Simulation summary

Task: estimate the r2SCAN with HSE06 band edges result for K on Bi's site in Aurivillius-phase SrBi2Ta2O9 (space group Cmc21) (remark: the host's gap is unsure; the carriers probably lie mostly on the host's atoms).
Answer: E(2+/+) - E_VBM 1.13 eV and E_CBM - E(2+/+) 2.64 eV

Task: estimate the r2SCAN+rVV10 result for m-phase Hf0.5Zr0.5O2 with P21/c symmetry (epitaxially strained to the (111) plane of the polar phase at -2% biaxial strain, in its own lowest-energy orientation, single Hf16Zr16O64 SQS) (remark: not checked against measurements; the monoclinic phase is strongly distorted).
Answer: calculated band gap 4.75 eV

Q: What does one-shot HSE06 on r2SCAN+rVV10 orbitals and geometries give for a substrate-free HfO2 film 6 cation layers thick, cut parallel to the (001) plane of the tetragonal P42/nmc crystal (both surfaces with 1 × (2 F in place of one O) per 25 Å² cell each, indexed to a 3.6 Å × 3.6 Å × 5.2 Å cell) (remark: not checked against measurements)?
A: The E(parent bulk) − E(monoclinic P21/c bulk) is 155.5 meV per cation.

Task: estimate the r2SCAN meta-GGA result for an O atom (bonded to 1 Ga and 2 Zn; 2.68 Å from the defect) at an O vacancy holding two H (charge 0; as two H on metals; the missing O was bonded to 1 Ga and 2 Zn; nearest metals Zn at 1.5 Å, Zn at 2.7 Å, Zn at 2.8 Å, Zn at 3.5 Å and Ga at 3.5 Å) in amorphous InGaZnO4 (a-InGaZnO4) (remark: such values missed their lab check; a learned potential made the glass; the structure isn't a minimum in HSE06; includes a lasting rearrangement of the glass).
Answer: ¹⁷O quadrupole coupling constant (C_Q) -4.07 MHz and quadrupole asymmetry parameter η 0.86

Task: estimate the RPBE//rev-vdW-DF2 result for splitting of MoO(OH)* into co-products MoO* and OH* on the (321) face of molybdenum.
Answer: barrier height from the adsorbed reactant to the transition state 0.58 eV

Q: What does transition-state theory on HSE06-D3(BJ)//r2SCAN+rVV10 give for the reaction O-WF5* + GeH4 → O-WHF4* + GeH3F (ligand swap with a co-reactant; following O-H* + WF6 → O-WF5* + HF; the grafted W is bonded to one O of the surface) on α-cristobalite SiO2(101) with 4.9 Q3 silanols (single Si-OH) per nm² (lateral cell area of 1.63 nm²) (remark: not checked against measurements; the products lie above the transition state)?
A: The log10 of the reaction rate per free site in s⁻¹ from the gas at 1 Torr and 100 °C is -14.0, the log10 of the reaction rate per free site in s⁻¹ from the gas at 1 Torr and 200 °C is -10.7, the log10 of the reaction rate per free site in s⁻¹ from the gas at 1 Torr and 300 °C is -8.6, the log10 of the reaction rate per free site in s⁻¹ from the gas at 1 Torr and 400 °C is -7.0, the log10 of the rate constant in s⁻¹ from the adsorbed state at 100 °C is -8.3 and the log10 of the rate constant in s⁻¹ from the adsorbed state at 200 °C is -4.3.

Q: What does PW6B95-D3(BJ)//ωB97X-D3(BJ) give for the gas-phase reaction SiCl3(CH2CH2CH3) + B(OH)(OSiH3)2 → SiCl2(CH2CH2CH3)(OB(OSiH3)2) + HCl (second reactant: a molecular model of boron's hydroxyl; surface modeled: silica) (remark: not checked against measurements)?
A: The reaction enthalpy ΔHr (298 K) is -17.8 kJ/mol.

Task: estimate the r2SCAN ΔSCF result for the O atom (of those within 4 Å) whose 1s level changes most at interstitial H (charge -1) in a-In–Ga–Zn–O with cation ratio In:Ga:Zn = 4:2:3 (remark: not checked against measurements; a learned potential made the glass; without the cell's charged background, about 0.2 eV higher per unit of positive charge; some sites include a lasting rearrangement of the glass; most sites probably have a lower form).
Answer: mean O 1s core-level binding-energy shift over 23 sites (relative to the O mean in the defect-free film) -0.30 eV, XPS binding-energy shift of O 1s from the oxygen average in the defect-free film (lowest value among 23 sites) -0.94 eV and O 1s core-level shift (CLS) from the mean O 1s BE of the defect-free film, maximum across 23 sites 0.58 eV

Task: estimate the r2SCAN meta-GGA result for tetragonal (P42/nmc) ZrO2 with N on 3.12% of the anion sites and F on 3.12% of the anion sites (Zr32O60N2F2 supercell, zero stress) (remark: not checked against measurements).
Answer: smallest pseudocubic lattice constant 5.104 Å, bpc (apc ≤ bpc ≤ cpc) 5.104 Å and longest edge of the pseudocubic cell 5.235 Å

Q: What does ωB97M-V//ωB97X-D3(BJ) give for the gas-phase dissociative electron attachment e⁻ + Sr(C5Me5)2 → Sr(C5Me5) + C5Me5⁻ (remark: not checked against measurements)?
A: The thermochemical threshold Eth(0 K) is 2.20 eV.

Task: estimate the r2SCAN+rVV10//rev-vdW-DF2 result for Ni(CH3NC(CH3)NCH2)(Me-amd) adsorbed on Ni/Si-terminated NiSi(111) (Me-amd: N,N'-dimethylacetamidinate) (remark: the same calculation in rev-vdW-DF2 missed its lab check).
Answer: formation energy referenced to solid Ni and gas-phase CH4, NH3 and H2 5.91 eV

Q: What does RPBE//rev-vdW-DF2 give for the surface reaction CH3OH(ads) → CH2OH(ads) + H(ads) on Ru(0001) precovered with 1.3 ethylcyclopentadienyl groups per nm² (lateral cell area: 1.59 nm²) (remark: not checked against measurements)?
A: The surface reaction energy ΔE, each adsorbate in its own cell is 0.42 eV.

Q: What does r2SCAN+rVV10 on rescaled rev-vdW-DF2 geometries give for Cu substituting for one Rh atom 2.2 Å beneath the stepped Rh(211) surface (remark: the same calculation in rev-vdW-DF2 missed its lab check on pure metals; the slab may have a lower magnetic state)?
A: The E_f(Cu_Rh) with respect to solid Cu and Rh is 0.08 eV and the segregation energy relative to the equivalent site 4.5 Å below the surface (negative if this site is favored) is -0.32 eV.

Task: estimate the ωB97M-V/SMD//B3LYP-D4 result for the aqueous reaction SiHF2(GeH3) + H2O → SiHF2(OH) + GeH4 (undissociated molecules at 1 mol/L in pure water, no explicit solvent) (remark: checked against only a few measurements).
Answer: ΔG of reaction (25 °C) -117.0 kJ/mol and electronic reaction energy -101.5 kJ/mol

Task: estimate the HSE06 on r2SCAN geometries result for an O atom (neighbours Ga at 1.84 Å (which has 4 O), Zn at 1.88 Å (4 O), In at 2.13 Å (5 O); 3.94 Å from the defect) at interstitial H (charge -1; as H on metal; nearest metals Zn at 1.7 Å, Ga at 1.7 Å, Ga at 3.1 Å, Ga at 3.4 Å and Zn at 3.5 Å) in amorphous In-Ga-Zn oxide (In:Ga:Zn = 2:2:1) (remark: such values missed their lab check; a learned potential made the glass; usually not the lowest form at this charge).
Answer: ¹⁷O quadrupole coupling constant (C_Q) 3.86 MHz and quadrupole asymmetry parameter η 0.43

Task: estimate the r2SCAN meta-GGA result for Ir4Ba3Ge16 (space group I4/mmm).
Answer: unit cell dimension a 6.557 Å and c lattice constant 22.383 Å